Crystal	Space group	Case	Functional	Remark	Result
CrTi₂HfN₄	Cm, no. 8	-	hybrid DFT (HSE06)	doubtful	calculated electronic band gap 0.0 eV
Ti₆GeSb	C2/m, no. 12	2:2 superlattice	DFT (r2SCAN)	-	formation energy -0.4 eV atom⁻¹